DFT results

Q: What does PBEsol give for Ga$_{5}$AlN$_{6}$ in P3m1, No. 156?
A: The effective mass of electrons is 0.19 m_0.

Q: What does SevenNet-l3i5 (machine-learned potential) give for half-Heusler LiZnAs in F-43m?
A: The K$_{0}$ is 53 GPa.

Task: estimate the PBE result for BaNiSTe in Pmm2 (at 1 GPa).
Answer: calculated bandgap 0.0 eV

Task: estimate the PBE result for CoZnO$_{2}$ in P3m1, No. 156 (+0.75% biaxial strain in the (0001) plane) (remark: not the ground state; doubtful).
Answer: density of states N(E) averaged over approximately E$_{F}$ ± 0.2 eV 0.358 states/eV per atom and spin polarization ratio near the Fermi energy -95.91 %